Simulation summary

Within DFT-r2SCAN, a beryllium interstitial defect (Be_i) in monoclinic Fe7 Ni3 (space group C2/m, No. 12) is found to have a binding energy of a single interstitial Be atom of -1.46 eV, a relaxation volume Ω_rel of an interstitial beryllium atom of 10.9 Å³ and a net cell magnetic moment change ΔM for one added Be atom of -1.09 μ_B.
Within DFT-r2SCAN, a beryllium interstitial defect (Be_i) in Ti3P-type Ta3Si is found to have a binding energy of a single interstitial Be atom of -1.57 eV, a relaxation volume Ω_rel of an interstitial beryllium atom of 8.5 Å³ and a net cell magnetic moment change ΔM for one added Be atom of 0.00 μ_B.
A beryllium interstitial defect (Be_i) in orthorhombic Mg4 Si4 Sr3 (space group Immm, No. 71) was studied in DFT-r2SCAN (remark: with the framework broken), where its binding energy of a single interstitial Be atom equals -1.53 eV.
Within DFT-r2SCAN, interstitial Be in PbO2 (space group Pnma) is found to have a binding energy of a single interstitial Be atom of 5.27 eV, a relaxation volume Ω_rel of an interstitial beryllium atom of 19.8 Å³ and a net cell magnetic moment change ΔM for one added Be atom of 0.00 μ_B.
Within DFT-r2SCAN, a beryllium interstitial defect (Be_i) in orthorhombic P1 S2 Sc3 (space group Immm, No. 71) is found to have a binding energy of a single interstitial Be atom of -2.69 eV, a relaxation volume Ω_rel of an interstitial beryllium atom of 6.2 Å³ and a net cell magnetic moment change ΔM for one added Be atom of 0.00 μ_B.
A beryllium interstitial defect (Be_i) in cubic C1 Ti2 (space group Fd-3m, No. 227) was studied in DFT-r2SCAN, where its binding energy of a single interstitial Be atom equals -1.38 eV, its relaxation volume Ω_rel of an interstitial beryllium atom equals 9.6 Å³ and its net cell magnetic moment change ΔM for one added Be atom equals 0.00 μ_B.
Within DFT-r2SCAN, interstitial Be in Sc11Ge10 (space group I4/mmm) is found to have a binding energy of a single interstitial Be atom of -1.37 eV, a relaxation volume Ω_rel of an interstitial beryllium atom of 11.6 Å³ and a net cell magnetic moment change ΔM for one added Be atom of 1.95 μ_B.
A beryllium interstitial defect (Be_i) in orthorhombic N3 Sc2 Zr1 (space group Immm, No. 71) was studied in DFT-r2SCAN, where its binding energy of a single interstitial Be atom equals -4.17 eV, its relaxation volume Ω_rel of an interstitial beryllium atom equals 6.8 Å³ and its net cell magnetic moment change ΔM for one added Be atom equals 0.00 μ_B.
Within DFT-r2SCAN, a beryllium interstitial defect (Be_i) in alpha-Si3N4 (space group P31c, No. 159) is found to have a binding energy of a single interstitial Be atom of -4.64 eV, a relaxation volume Ω_rel of an interstitial beryllium atom of 3.2 Å³ and a net cell magnetic moment change ΔM for one added Be atom of 0.00 μ_B.
Within DFT-r2SCAN, interstitial Be in Y2(CN2)3 (space group C2/m) is found to have a binding energy of a single interstitial Be atom of -1.84 eV, a relaxation volume Ω_rel of an interstitial beryllium atom of 2.5 Å³ and a net cell magnetic moment change ΔM for one added Be atom of 0.00 μ_B.
A beryllium interstitial defect (Be_i) in triclinic Ge1 Ni8 Si7 (space group P-1, No. 2) was studied in DFT-r2SCAN (remark: sensitive to the k-mesh), where its binding energy of a single interstitial Be atom equals -0.89 eV.
Within DFT-r2SCAN, interstitial Be in Sc2Ti2N3 (space group C2/m) is found to have a binding energy of a single interstitial Be atom of -2.14 eV, a relaxation volume Ω_rel of an interstitial beryllium atom of 6.3 Å³ and a net cell magnetic moment change ΔM for one added Be atom of 0.00 μ_B.
A beryllium interstitial defect (Be_i) in hexagonal Mo1 Ru3 (space group P-6m2, No. 187) was studied in DFT-r2SCAN, where its binding energy of a single interstitial Be atom equals -1.81 eV, its relaxation volume Ω_rel of an interstitial beryllium atom equals 9.5 Å³ and its net cell magnetic moment change ΔM for one added Be atom equals 0.00 μ_B.
Interstitial Be in MnFe7 (space group I4/mmm) was studied in DFT-r2SCAN, where its binding energy of a single interstitial Be atom equals -1.86 eV, its relaxation volume Ω_rel of an interstitial beryllium atom equals 12.2 Å³ and its net cell magnetic moment change ΔM for one added Be atom equals -0.19 μ_B.
A beryllium interstitial defect (Be_i) in orthorhombic In1 Mg2 N4 Sb1 (space group Pmn2_1, No. 31) was studied in DFT-r2SCAN (remark: with the framework broken), where its binding energy of a single interstitial Be atom equals -1.82 eV.
Within DFT-r2SCAN, a beryllium interstitial defect (Be_i) in orthorhombic Lu2W3O12 is found to have a binding energy of a single interstitial Be atom of -0.82 eV, a relaxation volume Ω_rel of an interstitial beryllium atom of -22.8 Å³ and a net cell magnetic moment change ΔM for one added Be atom of 0.00 μ_B.
Interstitial Be in Na2CdGe2Se6 (space group Cc) was studied in r²SCAN+rVV10, where its binding energy of a single interstitial Be atom equals -0.05 eV, its relaxation volume Ω_rel of an interstitial beryllium atom equals 5.4 Å³ and its net cell magnetic moment change ΔM for one added Be atom equals 0.00 μ_B.
A beryllium interstitial defect (Be_i) in tetragonal Hf1 N4 Ti4 (space group I4/m, No. 87) was studied in DFT-r2SCAN, where its binding energy of a single interstitial Be atom equals -1.66 eV, its relaxation volume Ω_rel of an interstitial beryllium atom equals 5.8 Å³ and its net cell magnetic moment change ΔM for one added Be atom equals 0.00 μ_B.
Within DFT-r2SCAN, interstitial Be in ScAl3N4 (space group Cm) is found to have a binding energy of a single interstitial Be atom of -3.41 eV, a relaxation volume Ω_rel of an interstitial beryllium atom of 6.6 Å³ and a net cell magnetic moment change ΔM for one added Be atom of 0.00 μ_B.
Interstitial Be in Mo4N3 (space group Imm2) was studied in DFT-r2SCAN, where its binding energy of a single interstitial Be atom equals -2.16 eV, its relaxation volume Ω_rel of an interstitial beryllium atom equals 7.6 Å³ and its net cell magnetic moment change ΔM for one added Be atom equals 0.00 μ_B.
A beryllium interstitial defect (Be_i) in rhombohedral Hf2 N2 Zr1 (space group R-3m, No. 166) was studied in DFT-r2SCAN, where its binding energy of a single interstitial Be atom equals -1.47 eV, its relaxation volume Ω_rel of an interstitial beryllium atom equals 8.1 Å³ and its net cell magnetic moment change ΔM for one added Be atom equals 0.00 μ_B.
Within DFT-r2SCAN, interstitial Be in Hf2TaC3 (space group Pnma) is found to have a binding energy of a single interstitial Be atom of -3.14 eV, a relaxation volume Ω_rel of an interstitial beryllium atom of 8.7 Å³ and a net cell magnetic moment change ΔM for one added Be atom of 0.00 μ_B.
Within DFT-r2SCAN, a beryllium interstitial defect (Be_i) in orthorhombic S3 Sc4 Se1 (space group Cmmm, No. 65) is found to have a binding energy of a single interstitial Be atom of -3.28 eV, a relaxation volume Ω_rel of an interstitial beryllium atom of 9.8 Å³ and a net cell magnetic moment change ΔM for one added Be atom of 0.00 μ_B.
Interstitial Be in Zr4SiN2 (space group Cmcm) was studied in DFT-r2SCAN, where its binding energy of a single interstitial Be atom equals -3.16 eV, its relaxation volume Ω_rel of an interstitial beryllium atom equals 9.7 Å³ and its net cell magnetic moment change ΔM for one added Be atom equals 0.00 μ_B.